{"formula": "Y2ZrIr4Ge3", "sg": "P-4m2", "xc": "r2SCAN meta-GGA", "wavelength of the dip in R(λ) [nm]": 570, "reflectance at the local minimum of the reflection spectrum [%]": 42}
{"formula": "AsCu3O4", "sg": "#121", "xc": "r2SCAN meta-GGA", "wavelength of the dip in R(λ) [nm]": 420, "reflectance at the local minimum of the reflection spectrum [%]": 11}
{"formula": "PdRhTi", "sg": "#194", "xc": "r2SCAN meta-GGA", "wavelength of the dip in R(λ) [nm]": 440, "reflectance at the local minimum of the reflection spectrum [%]": 58}
{"formula": "BaGe2YZn2", "sg": "#194", "xc": "r2SCAN meta-GGA", "wavelength of the dip in R(λ) [nm]": 460, "reflectance at the local minimum of the reflection spectrum [%]": 37}
{"formula": "AgLa2PdSb4", "sg": "#115", "xc": "r²SCAN+rVV10", "wavelength of the dip in R(λ) [nm]": 670, "reflectance at the local minimum of the reflection spectrum [%]": 40}
{"formula": "Ba3Ir4Si16", "sg": "#139", "xc": "r2SCAN meta-GGA", "wavelength of the dip in R(λ) [nm]": 440, "reflectance at the local minimum of the reflection spectrum [%]": 41}
{"formula": "AgIr2Mg2Zn5", "sg": "#127", "xc": "r2SCAN meta-GGA", "wavelength of the dip in R(λ) [nm]": 410, "reflectance at the local minimum of the reflection spectrum [%]": 46}
{"formula": "Hf3Mn2Rh", "sg": "#123", "xc": "r2SCAN meta-GGA", "wavelength of the dip in R(λ) [nm]": 480, "reflectance at the local minimum of the reflection spectrum [%]": 49}
{"formula": "Ag4MgSc", "sg": "#12", "xc": "r2SCAN meta-GGA", "wavelength of the dip in R(λ) [nm]": 480, "reflectance at the local minimum of the reflection spectrum [%]": 45}
{"formula": "TmZnGa", "sg": "P63/mmc", "xc": "r2SCAN meta-GGA", "wavelength of the dip in R(λ) [nm]": 470, "reflectance at the local minimum of the reflection spectrum [%]": 38}
{"formula": "Ga5Pt4Y2", "sg": "#69", "xc": "r2SCAN meta-GGA", "wavelength of the dip in R(λ) [nm]": 420, "reflectance at the local minimum of the reflection spectrum [%]": 42}
{"formula": "HfIr2Ru", "sg": "#123", "xc": "r2SCAN meta-GGA", "wavelength of the dip in R(λ) [nm]": 440, "reflectance at the local minimum of the reflection spectrum [%]": 43}
{"formula": "Sb5Sc6Sn", "sg": "#12", "xc": "r²SCAN+rVV10", "wavelength of the dip in R(λ) [nm]": 560, "reflectance at the local minimum of the reflection spectrum [%]": 42}
{"formula": "MnNiSe2", "sg": "#123", "xc": "r²SCAN+rVV10", "wavelength of the dip in R(λ) [nm]": 410, "reflectance at the local minimum of the reflection spectrum [%]": 31}
{"formula": "AgGa2Hf", "sg": "#123", "xc": "r2SCAN meta-GGA", "wavelength of the dip in R(λ) [nm]": 740, "reflectance at the local minimum of the reflection spectrum [%]": 50}
{"formula": "CaPd2Zn9", "sg": "#191", "xc": "r2SCAN meta-GGA", "wavelength of the dip in R(λ) [nm]": 440, "reflectance at the local minimum of the reflection spectrum [%]": 55}
{"formula": "Sc6Mg2ON", "sg": "Fm-3m", "xc": "r2SCAN meta-GGA", "wavelength of the dip in R(λ) [nm]": 460, "reflectance at the local minimum of the reflection spectrum [%]": 38}
{"formula": "YNi2Al", "sg": "P63/mmc", "xc": "r2SCAN meta-GGA", "wavelength of the dip in R(λ) [nm]": 390, "reflectance at the local minimum of the reflection spectrum [%]": 41}
{"formula": "CaRhGe", "sg": "P21/c", "xc": "r2SCAN meta-GGA", "wavelength of the dip in R(λ) [nm]": 540, "reflectance at the local minimum of the reflection spectrum [%]": 44}
{"formula": "B2CNi2Tb", "sg": "#139", "xc": "r2SCAN meta-GGA", "wavelength of the dip in R(λ) [nm]": 510, "reflectance at the local minimum of the reflection spectrum [%]": 48}
{"formula": "Ag2ZnSn", "sg": "P4/mmm", "xc": "r2SCAN meta-GGA", "wavelength of the dip in R(λ) [nm]": 550, "reflectance at the local minimum of the reflection spectrum [%]": 67}
{"formula": "Ca2Ni4GeSb3", "sg": "P-4m2", "xc": "r2SCAN meta-GGA", "wavelength of the dip in R(λ) [nm]": 460, "reflectance at the local minimum of the reflection spectrum [%]": 31}
{"formula": "CaLaN", "sg": "#129", "xc": "r²SCAN+rVV10", "wavelength of the dip in R(λ) [nm]": 490, "reflectance at the local minimum of the reflection spectrum [%]": 18}
{"formula": "Ag2CuLa", "sg": "#15", "xc": "r2SCAN meta-GGA", "wavelength of the dip in R(λ) [nm]": 410, "reflectance at the local minimum of the reflection spectrum [%]": 43}